DFT results

Formula, System, Theory, ∠(C–Ru–C)_max [degrees]
gaseous RuBr(CO)3, name: bromotricarbonylruthenium, ωB97X-D3(BJ), 174